Simulation summary

When an extra H atom placed interstitially in amorphous In-Ga-Sn-Zn oxide with In:Ga:Sn:Zn = 2:1:1:2 (model 1 (145 atoms/cell)) is calculated with r2SCAN (remark: a learned potential made the glass; the activation energy is too high, to judge by measurements on In-Ga-Zn oxides), the long-range migration barrier from the deepest site (charge +1) is 1.39 eV.
We ran optB86b-vdW on an antiparallel bilayer of CdI2-type ZnCl2 sliding from AbC AcB to AbC BaC stacking (sites lettered from the bottom, anions in capitals) (remark: not checked against measurements; this method probably binds layers somewhat too strongly) and found that its interlayer binding energy is 16.94 meV/Å², its sliding barrier is 10.04 meV per unit cell and its sliding barrier per area is 0.926 meV/Å².
We ran one-shot HSE06 on r²SCAN+rVV10 orbitals and geometries on a freestanding AlN thin film with (10-10) orientation and 6 cation layers derived from the wurtzite structure (P63mc) (dopants in the surface cation layer: 1 La for Al in a bare 3×2 cell of 92 Å²) (remark: not checked against measurements) and found that its solution energy (taking up rock-salt LaN and giving off wurtzite AlN) is -1.268 eV per La.
We ran r²SCAN ΔSCF on a complex of a Be atom occupying a Si lattice site and a Cl atom occupying a C lattice site in 4H-carborundum (4H polytype, charge -1, on the Si site with 4 C at 1.88 to 1.89 Å and the C site with 4 Si at 1.88 to 1.90 Å, atom: Si with 3 C at 1.85 Å and 3 Si at 2.47 to 2.49 Å, 2.6 Å from the defect) (remark: such values missed their lab check; the frozen core may make Si's shifts 10 to 20% too large) and found that its core-level Si 2p binding-energy shift (relative to the same site in the perfect crystal) is -1.46 eV, its core-level Si 2p binding-energy shift (relative to the mean over Si's sites in the perfect crystal) is -1.48 eV, its initial-state part of the Si 2p shift (relative to the same site in the perfect crystal) is -1.00 eV and its final-state (screening) part of the Si 2p shift (relative to the same site in the perfect crystal) is -0.46 eV.
When the reaction AlH2(dmap)* → AlH(dmap)* + H* on Al-terminated NiAl(100) (dmap: 1-dimethylamino-2-propoxide) is calculated with harmonic transition-state theory on RPBE//rev-vdW-DF2, the log10 of the forward rate constant in s⁻¹ (200 °C) is 8.2, the log10 of the forward rate constant in s⁻¹ (300 °C) is 9.2, the log10 of the forward rate constant in s⁻¹ (400 °C) is 9.8, the log10 of the backward rate constant in s⁻¹ (300 °C, per site at unit coverages) is 9.0 and the log10 of the reaction probability per collision from the gas (300 °C) is 0.0.
When Y/P co-substituted Pca2₁ Hf<sub>0.5</sub>Zr<sub>0.5</sub>O<sub>2</sub> (Y on 3.12% of cation sites, P on 3.12% of cation sites) (unstressed, one Hf<sub>15</sub>Zr<sub>15</sub>YPO<sub>64</sub> SQS, uniform polarization inversion, polar → tetragonal → reversed polar) is calculated with HSE06 on r²SCAN+rVV10 geometries (remark: not checked against measurements; probably an upper bound), the switching barrier is 31.0 meV per formula unit.
We ran HSE06 on a Ga atom occupying a Mg lattice site in ordered Mg<sub>0.25</sub>Zn<sub>0.75</sub>Se [P-43m] (ordered alloy, chemical potentials referenced to the elemental phases) (remark: not checked against measurements) and found that its formation energy with Fermi level in mid gap is 1.19 eV, its most stable charge with Fermi level in mid gap is 1 e and its formation energy with Fermi level at valence band top (charge +1) is -0.13 eV.
We ran harmonic transition-state theory on r²SCAN+rVV10//rev-vdW-DF2 on the dissociation of adsorbed HI into adsorbed H and I on Al-terminated Ni<sub>2</sub>Al<sub>3</sub>(10-11) (remark: the same calculation in rev-vdW-DF2 missed its lab check on barriers; the saddle is mainly another motion than the bond's breaking) and found that its log10 of the forward rate constant in s⁻¹ (200 °C) is 12.4, its log10 of the forward rate constant in s⁻¹ (300 °C) is 12.4, its log10 of the forward rate constant in s⁻¹ (400 °C) is 12.4, its log10 of the backward rate constant in s⁻¹ (300 °C, per site at unit coverages) is -8.3 and its log10 of the reaction probability per collision from the gas (300 °C) is 0.0.
We ran HSE06 on nitrogen substituting for oxygen together with added fluorine near the amorphous Al<sub>2</sub>O<sub>3</sub>/amorphous InGaZnO<sub>4</sub> interface (distance from interface 1 into the amorphous InGaZnO<sub>4</sub>: 2.5 Å) (remark: one site in one model; includes a wider rearrangement of the stack; an unsure charge correction; not checked against measurements) and found that its binding energy (positive if bound) relative to a free F atom (charge +4 before and after) is 3.69 eV.
We ran r²SCAN ΔSCF on r²SCAN+rVV10 geometries on a Ti atom (bonded to 4 Cl, and to 2 O of the surface) of intact adsorbed TiCl4 on AlN(10-10) with coadsorbed OH and H, one on each first-layer Al and N atom, respectively (at a coverage of 1.08/nm²) (remark: not checked against measurements; the surface is metastable, as it has a lower form; less sure for a transition metal in a compound) and found that its initial-state part of the Ti 2p3/2 shift (relative to Ti bonded to 4 Cl in gaseous TiCl4) is -0.55 eV.
We ran r2SCAN on diffusion of the interstitial H along the coincidence interface of Si-terminated CoSi2(111) with bcc Ta(110) (5:8 coincidence cell, rotation angle 24.7°, Ta strained by 0.5% and -1.5%) (remark: this method missed its lab check; an idealized interface; the defect probably lies lower away from the interface) and found that its segregation energy from the same defect in bulk CoSi2 (negative if bound) is -1.05 eV.
When a surface Si atom (bonded to 3 N, and to O of the adsorbate; 0.2 Å below the adsorbate-free surface's top heavy atom) beside reacted AlMe2(OiPr) (split into Al (on N), 2 × CH3 (on Si) and C3H7O (on Si)) on clean β-Si<sub>3</sub>N<sub>4</sub>(0001) surface (at a coverage of 0.67/nm²) is calculated with r²SCAN+rVV10 (remark: the surface is metastable, as it has a lower form; other products may be lower), the shortest bond length Si-N is 1.71 Å, the longest bond length Si-N is 1.77 Å and the bond length Si-O (to the adsorbate) is 1.62 Å.
When a complex of a Si atom occupying a La lattice site and H at an interstitial site in hexagonal lanthanum sesquioxide [P-3m1] (charge -2, C1 symmetry, local vibrational mode: the 3rd highest of 5) is calculated with PBEsol at r²SCAN's lattice (remark: the structure may be metastable in r2SCAN), the harmonic wavenumber is 758 cm-1.
We ran r2SCAN on Cl replacing Si at the coincidence interface between tetragonal MoSi<sub>2</sub> (110) and body-centred cubic Ta (110) (solute at the most open Si position (substitutional), 1.06 nm² per solute, 3:7 matched surface cells, 24.7° in-plane twist, 1.4% and -3.1% strain on Ta) (remark: not checked against measurements; an idealized interface, with no sites tried inside the Ta) and found that its segregation energy from a substitutional site in bulk MoSi2 (negative if bound) is -1.45 eV.
When an O atom (in HOZn; bonded to H and Zn, and to Ga of the surface; accepting an H bond from O) of the adsorbed product of the step O-ZnEt* + H2O → O-Zn(OH)* + C2H6 (earlier: ZnEt2 binds at O-H and loses Et as C2H6) on OH-terminated β-Ga<sub>2</sub>O<sub>3</sub>(010) with 5.8 terminal and 5.8 bridging hydroxyls per nm² (at a coverage of 0.73/nm²) is calculated with r²SCAN+rVV10 (remark: the product may have lower forms), the bond length O-H is 0.96 Å, the bond length O-Zn is 1.94 Å, the bond length O-Ga (to the surface) is 2.05 Å, the hydrogen-bond length from H to its acceptor (accepted from O) is 2.17 Å and the height above the adsorbate-free surface's top heavy atom is -0.2 Å.
When an I atom (bonded to Ge of the surface; one of 2 alike) of reacted SiI4 (split into I2Si (on Ge) and 2 × I (on Ge)) on bare Ge(100), with buckled dimers (p(2×2)) (coverage 0.78 per nm²) is calculated with PBEsol ΔSCF on r²SCAN+rVV10 geometries (remark: its lab check passed, but had no case like this; other products may be lower), the core-level I 3d5/2 binding energy (from the vacuum level of the adsorbate-free surface, calibrated to one measured line) is 623.88 eV.